First-principles data

We ran r2SCAN+rVV10 on the band of the torsion of CH3 bonded to N (mixed with the skeletal bend at Si bonded to two C, N and O; rock of CH3 bonded to Si; the highest in wavenumber of 3 such; one mode per cell) at the reacting site after the step SiMe2(NMe2)2 → SiMe2(NMe2)* + NMe2* on bare monoclinic HfO2(-111) (1.3 nm² cell) (remark: not checked against measurements; the product may have lower forms) and found that its infrared band strength per cell for out-of-plane polarisation is 0.0 km/mol.

When InGaZnO4 (R3m) with Sb on 11.1% of the Zn sites (1.4×10²¹ cm⁻³) (crystal with Ga and Zn in separate layers, periodic array of neutral dopants, at the undoped r2SCAN lattice, site symmetry m, no spin-orbit coupling) is calculated with r2SCAN (remark: the same calculation in HSE06 missed its lab check; another form is close in energy, and other methods may prefer it), the computed change in Eg on adding as many electrons to the undoped host in jellium is -0.002 eV, the blue shift of the absorption edge of the undoped host at the same electron concentration in jellium is 1.355 eV, the optical effective mass for the same electron doping modelled by a uniform neutralising background instead of dopants is 0.465 mₑ and the unscreened ωp of the jellium-compensated pristine host at equal electron concentration is 2.01 eV.

When MeOH adsorbed on Ge(111), with one H on each top Ge atom (coverage 0.80 per nm², intact) is calculated with HSE06-D3//r2SCAN+rVV10 (remark: not checked against measurements), the binding energy to the surface (negative if bound) is -0.21 eV.

When substitutional silicon (Si_Hf) near the interface in an amorphous HfO₂-on-SiO₂ stack, both layers amorphous (0.3 Å into the amorphous HfO2 from interface 2, at a site bonded to 7 O) is calculated with TASK (remark: one site in one model; one charge is only metastable; the glass itself may hold the carrier; not converged with the cell's size; the same calculation in HSE06 missed its lab check), the thermodynamic charge-state transition energy (+1/0) measured from the valence band top of amorphous HfO₂ is -0.05 eV.

When the reaction O-H* + Zr(NMe2)4 → O-Zr(NMe2)3* + HNMe2 (first ligand exchange) on hydroxylated hexagonal-phase La₂O₃ (0001) (OH coverage = 10.0 nm⁻²) (1.20 nm² cell) is calculated with RPBE//r2SCAN+rVV10 (remark: not checked against measurements; includes a rearrangement after desorption), the product desorption energy is -1.42 eV.

We ran r2SCAN on an In atom (bonded to 6 O; 3.61 Å from the defect) at an O vacancy (charge +2; the missing O was bonded to 3 In; nearest metals In at 2.3 Å, In at 2.7 Å, In at 2.8 Å, Zn at 2.9 Å and Zn at 3.0 Å) in In-Zn-O in the amorphous phase (In:Zn at. ratio 2:1) (remark: such values missed their lab check, which had only other elements; a learned potential made the glass; includes a lasting rearrangement of the glass) and found that its ¹¹⁵In C_Q is 295 MHz and its quadrupolar asymmetry parameter ηQ is 0.65.

When F⁻-induced Si–Si bond scission in the silicon model cluster Si(SiH₃)(OH)₂–SiH₃ in water (4 further explicit waters, etchant at 1 mol/L, associative path) is calculated with PBE0-D3(BJ)/SMD//B3LYP-D4 (remark: this method missed its lab check), the Gibbs energy of activation at 25 °C taken as the largest increase from the reactants or any preceding minimum is 44.4 kJ mol⁻¹ and the log10(k_Eyring/s⁻¹) per bond at 25 °C with 1 mol/L etchant is 5.0.

We ran r2SCAN with a full core hole on an O atom (of a hydroxyl; neighbours Zn at 1.99 Å (which has 4 O), Zn at 2.04 Å (4 O), Zn at 2.16 Å (5 O); H at 1.024 Å; 1.02 Å from the defect) at interstitial H (charge +1; as a hydroxyl; nearest metals Zn at 2.2 Å, Zn at 2.4 Å, Zn at 2.5 Å, Zn at 2.6 Å and Zn at 3.0 Å) in amorphous In-Zn oxide (In:Zn = 1:5) (1 eV broadening, energy scale calibrated to ZnO's measured peak) (remark: not checked against measurements; a learned potential made the glass; includes a lasting rearrangement of the glass) and found that its O K-edge absorption cross section at the 1st of 2 peaks is 1.09 Mb and its O K-edge XAS peak cross-section (peak 2 of 2) is 1.04 Mb.

We ran r2SCAN on diffusion of the pair of substitutional Si and a vacancy on Ta sites along the (10-13) twin boundary in WC-type TaN (remark: not checked against measurements) and found that its migration barrier along [12̄10] is 2.53 eV and its migration barrier along [303̄2̄] is 5.90 eV.

When interstitial O in amorphous Ga-Zn oxide (Ga:Zn = 1:2) is calculated with HSE06 (relaxed in HSE06) (remark: a learned potential made the glass; not checked against measurements; it may sooner change its charge at some sites; a lower hop is often missed), the standard deviation over sites of the lowest single-hop barrier (charge -2, the spare oxide ion moves on) is 0.35 eV.

We ran HSE06 ΔSCF on HSE06+D3(BJ) geometries on an O atom (bonded to 1 H at 0.96 Å and 2 Hf at 2.13 to 2.14 Å; 3.3 Å from the defect's centre; 1.5 Å into the amorphous HfO2 from the interface) at interstitial H (charge +1; 1.7 Å into the amorphous HfO2 from the interface) in a stack of monolayer WSe₂ capped with amorphous HfO₂ (remark: atoms' shifts narrowly missed their lab check; one small model of the interface; includes a wider rearrangement of the stack) and found that its EB(O 1s, with defect) − EB(O 1s, same atom without defect) is 0.32 eV.

When w-GaN with 2.08% P on the anion sublattice (stress-free, Ga48PN47 cell, lowest unconstrained path found for polarization reversal in 48 formula units) is calculated with LDA (remark: not checked against measurements), the switching barrier Eb is 117.7 meV per formula unit.

We ran binary-encounter-Bethe (BEB) theory on Hartree-Fock orbitals with an ωB97M-V threshold on gaseous Si(OEt) (name: ethoxosilicon) (remark: this method missed its lab check) and found that its maximum total electron-impact ionization cross section is 10.4 Å².

We ran optB88-vdW//rev-vdW-DF2 on the reaction cyclo[C(CO)CHCHCHCH]* → cyclo[CCHCHCHCH]* + CO* on Rh(100) (remark: the same calculation in rev-vdW-DF2 missed its lab check) and found that its activation energy (Ea) relative to the adsorbed reactant state is 0.79 eV and its apparent activation barrier, referenced to the gas-phase reactant is -2.99 eV.

We ran r2SCAN + transition-state theory with a kT/h prefactor on a Ge dangling bond (backed by three Ge) near the interface of HfO2 on Ge(001) (0.7 Å into the Ge from interface 2, the lower (001) face of Ge against HfO2, total charge 0, reaction: Ge-H + H′2 → Ge-H′ + HH′) (remark: one path at one site in one model; an end point may not be fully relaxed; more than one step, with one saddle converged; not checked against measurements) and found that its log10 of the backward rate constant in s⁻¹, including ZPE correction, at 125 °C is -2.2 and its log10 of the backward rate constant in s⁻¹, including ZPE correction, at 400 °C is 4.2.

When an O atom (neighbours Ga at 1.81 Å (which has 4 O), In at 2.10 Å (6 O), In at 2.11 Å (6 O); 3.83 Å from the defect) at an O vacancy (charge +2; the missing O was bonded to 1 In and 2 Ga; nearest metals Ga at 1.8 Å, Ga at 2.2 Å, In at 2.7 Å, Ga at 3.5 Å and Ga at 3.5 Å) in amorphous In-Ga oxide (In:Ga = 1:2) (1 eV broadening, energy scale calibrated to ZnO's measured peak) is calculated with r2SCAN with half a core hole (remark: not checked against measurements; a learned potential made the glass; includes a lasting rearrangement of the glass), the O K-edge absorption cross section at the 1st of 2 peaks is 1.16 Mb and the O K-edge XAS peak cross-section (peak 2 of 2) is 1.04 Mb.